Calculated properties

Within r²SCAN molecular dynamics, one impact of a neutral 8 eV He atom on adsorbate-free W(100) (incident along the normal, on a line that passes 1.86 Å from W at the top and 1.91 Å from W at the top, slab at 0 K) (remark: not checked against measurements; one trajectory, not a mean) is found to have an E_kin(reflected He) of 6.73 eV, a He energy retention on reflection of 84.1 %, an angle of emergence of the backscattered He from the normal of 12 degrees and a deflection angle of the reflected He from its incoming direction of 168 degrees.